Computed values

Within r²SCAN, CeLaO₂Se [No. 156] is found to have a magnetization of 0.11 T.
BiGdSe₃ [No. 160] was studied in r2SCAN+rVV10, where its V/N equals 29.0 Å3/atom.